1. vacancy-ordered double perovskite PtCs2Br6 (Fm-3m, cubic), (110) facet, film 11.3 angstroms in thickness: r2SCAN E_vac − E_CBM 5.03 eV
2. Cd3F2Br4 (I4/mmm, tetragonal), (100) facet, film 4.1 angstroms in thickness: PBE E_vac − E_CBM 4.97 eV
3. ZrLi2N2 (P-3m1, trigonal), (10-11) facet, film 5.0 angstroms in thickness: PBE E_vac − E_CBM 1.07 eV
4. CdHgS2 (Pmn21), (100) surface, 8.5 Å film: PW91 E_vac − E_CBM 4.57 eV
5. beta-SnF2 (P212121), (001) surface, 12.4 Å film: PBEsol E_vac − E_CBM 2.25 eV
6. Pt4SeS7, neutral S vacancy (site 3 of 3) in a sheet, 36-atom cell: HSE06 (remark: doubtful) E_vac − E_CBM 5.02 eV
7. Sn3HfSe8 (P-3m1, trigonal), sheet, 1L: PBE+D3(BJ) E_vac − E_CBM 5.66 eV
8. CdHgTe2 (P3m1), (11-20) surface, 4.6 Å film: LDA E_vac − E_CBM 3.71 eV
9. In5AlAs6 (Cm, monoclinic), (010) facet, film 19.1 angstroms in thickness: PBEsol E_vac − E_CBM 4.39 eV
10. 2H-WTe2 (P63/mmc), sheet, 4 layers: HSE06@PBE E_vac − E_CBM 3.46 eV
11. 2H-GaS, sheet, 2-layer-thick film: r²SCAN+D3(BJ) E_vac − E_CBM 3.82 eV
12. β-GaSe (P6_3/mmc, hexagonal), sheet, 2-layer-thick film: PBE0@PBE E_vac − E_CBM 3.28 eV [experimental value: GaSe (phase not stated): electron affinity = 3.35 eV]
13. PaBr4 (I4_1/amd, tetragonal), (101) facet, film 11.8 angstroms in thickness: r2SCAN (remark: doubtful: the cells may differ in a second way, such as a distortion that only some of them made, so their differences needn't come from the stated change) E_vac − E_CBM 4.81 eV
14. ordered Al0.625Ga0.375Te0.5Se0.5, neutral selenium-site vacancy (site 2 of 3) in a sheet, calculated in a cell of 32 atoms: PBEsol (remark: doubtful) E_vac − E_CBM 4.30 eV
15. wurtzite MgSe, (10-10) facet, film 7.3 angstroms in thickness: HSE06@PBE E_vac − E_CBM 3.25 eV
16. PbS, sheet: RPBE E_vac − E_CBM 2.47 eV
17. ordered Ge0.5Si0.5O2 (Cmmm, orthorhombic), (010) facet, film 12.3 angstroms in thickness: PBEsol+D3 E_vac − E_CBM 5.46 eV
18. ordered GeSb2Se0.5S0.5Te3, sheet: PBEsol (remark: doubtful) E_vac − E_CBM 4.10 eV
19. ordered Mg0.25Cd0.5Zn0.25Te (Cm, monoclinic), (010) facet, film 4.6 angstroms in thickness: PBE E_vac − E_CBM 3.33 eV
20. stishovite (SiO2), (100) facet, film 12.7 angstroms in thickness: PBE E_vac − E_CBM 4.00 eV [experimental value: SiO2 (amorphous): electron affinity = 0.9 eV (300 K, approximate)]
21. Sb2Cl3I3 (P31m), sheet, 2 layers: PBE0@PBE (remark: doubtful) E_vac − E_CBM 4.60 eV
22. alumotantite (TaAlO4), (010) facet, film 11.3 angstroms in thickness: PBEsol E_vac − E_CBM 3.80 eV
23. wurtzite AlP (P6_3mc, hexagonal), (10-10) facet, film 10.0 angstroms in thickness: LDA E_vac − E_CBM 4.14 eV
24. Fe2SbAsS2 (P-1, triclinic), (001) facet, film 10.8 angstroms in thickness: SCAN (remark: doubtful) E_vac − E_CBM 4.82 eV
25. romarchite (SnO), sheet, 3-layer-thick film: rev-vdW-DF2 E_vac − E_CBM 3.82 eV [experimental value: SnO (P4/nmm): electron affinity = 3.8 eV (printed film about 4 nm thick, UPS)]
26. BaS (P6_3/mmc, hexagonal), (11-20) facet, film 6.6 angstroms in thickness: PBEsol E_vac − E_CBM 2.40 eV [experimental value: BaS (cubic, Fm-3m): electron affinity = 0.84 eV (800 K)]
27. Li2HCl (R-3m, rhombohedral), (11-20) facet, film 8.3 angstroms in thickness: r2SCAN E_vac − E_CBM 1.37 eV
28. zincblende Si0.5Ge0.5, (110) facet, 15.8 Å film with H-terminated surfaces: HSE06 E_vac − E_CBM 3.29 eV
29. In3Se2S (Cm, monoclinic), sheet, 1L: vdW-DF-cx (remark: doubtful) E_vac − E_CBM 4.47 eV
30. rhombohedral Bi2Se3 (R-3m, rhombohedral), sheet, 2-layer-thick film: LDA E_vac − E_CBM 5.25 eV
31. SnGeS4 (P2/m), sheet, 1 layer: PBE+D3(BJ) E_vac − E_CBM 5.52 eV
32. InAlYN3 (P3m1, trigonal), (11-20) facet, film 4.8 angstroms in thickness: PBE E_vac − E_CBM 3.42 eV